DFT results

NbSn2Se2S4 in C2/m, No. 12 | r2SCAN+D3(BJ)-ATM | volume per atom 23.7 Å³/atom